{"formula": "NiZr3Hf3Te2", "sg": "P-62m, hexagonal", "xc": "PBEsol", "electrical resistivity at 300 K [uOhm cm]": 37.6}
{"formula": "PdV4Nb3", "sg": "Im-3m, cubic", "xc": "LDA", "V/N [Å³ per atom]": 14.4}
{"formula": "LaOI", "sg": "P4/nmm, tetragonal", "xc": "rev-vdW-DF2", "magnetic moment [Bohr magnetons per atom]": 0.00}
{"formula": "LiN2", "sg": "P63/mmc, hexagonal", "xc": "PBEsol", "phonon-limited electrical resistivity at 300 K in the lowest-resistivity direction [uOhm cm]": 20.79, "electrical resistivity anisotropy ratio (max/min)": 9.13, "resistivity due to phonon scattering at 77 K, calculated with Ziman's formula [uOhm cm]": 2.39, "phonon-limited temperature coefficient of resistivity α (300 K) [% per K]": 0.42, "Drude transport lifetime τtr at T = 300 K [fs]": 9.6, "unscreened plasma energy ħω_p calculated with the PBEsol functional [eV]": 4.15}
{"formula": "Ru2Ca", "sg": "Fd-3m, cubic", "xc": "r2SCAN", "magnetic moment [Bohr magnetons per atom]": 0.63}
{"formula": "NbScCa2O6", "sg": "R3, rhombohedral", "xc": "LDA", "E_form [eV atom⁻¹]": -3.49}
{"formula": "Ru2LuSb", "sg": "Fm-3m, cubic", "xc": "a learned potential, quasi-harmonic to first order, on a structure that the potential relaxed and DFT didn't", "average linear thermal expansion coefficient at 300 K (machine-learning potential) [×10⁻⁶ K⁻¹]": 8.1, "average coefficient of linear thermal expansion between 300 and 1000 K from a machine-learned interatomic potential [×10⁻⁶ K⁻¹]": 8.4, "Grüneisen γ (300 K, ML potential)": 1.89, "MLIP-predicted isochoric thermal pressure coefficient at 300 K [MPa/K]": 4.46, "linear thermal expansion coefficient along the a axis at 300 K from a machine-learning potential [×10⁻⁶ K⁻¹]": 8.1, "MLIP-predicted axial thermal expansion coefficient αb at 300 K [×10⁻⁶ K⁻¹]": 8.1}
{"formula": "Th2La3", "sg": "R-3m, rhombohedral", "xc": "r²SCAN+rVV10", "E_form [eV atom⁻¹]": 0.03}
{"formula": "InLi4NaO4", "sg": "P2/c, monoclinic", "xc": "the Bethe-Salpeter equation (on r²SCAN's bands)", "Bethe-Salpeter binding energy Eb of the first singlet exciton [eV]": 0.595, "energy of the first bright exciton relative to the lowest singlet exciton [meV]": 0.000, "total oscillator strength per unit volume of the lowest-energy bright exciton [per nm³]": 0.78, "oscillator strength f of the lowest-energy bright exciton, maximized over light polarization [per nm³]": 2.4, "singlet–triplet exchange splitting of the lowest exciton [meV]": 134.5}
{"formula": "CaHCl", "sg": "P63/mmc, hexagonal", "xc": "r²SCAN+rVV10", "calculated density [g/cc]": 2.53, "energy relative to competing phases [meV/atom]": 75, "cohesive energy of the solid [eV atom⁻¹]": 3.69, "measured": "CaHCl (PbClF type, P4/nmm): density = 2.45 g/cm³ (298 K)"}
{"formula": "NaReO4", "sg": "I41/amd", "xc": "r2SCAN", "V/N [Å³ per atom]": 15.4}
{"formula": "Ti4PbCl4", "sg": "P-3m1, trigonal", "xc": "r2SCAN", "width of the transparency window above the lowest plasmon [eV]": 0.00, "spectral width of the hyperbolic region [eV]": 0.85, "C*ab": 7, "L*": 72, "color coordinate a*": 1, "color coordinate b*": -7}